Calculations on lanthanum diffusion by exchange with a vacancy in Ni$_{2}$Si (Pnma, orthorhombic) (replacing nickel, paired with a nickel vacancy, b the shortest and c the longest axis) with r²SCAN (remark: in the lowest pair an atom of Si has filled the Ni vacancy and left its own site empty) yield a Bader charge of La (in the lowest state) of 1.26 e, a magnetic moment of La (in the lowest state) of 0 μB, a relaxation volume (in the lowest state) of 16.8 Å³, a shortest La-Ni distance (in the lowest state) of 2.50 Å and a shortest La-Si distance (in the lowest state) of 3.00 Å.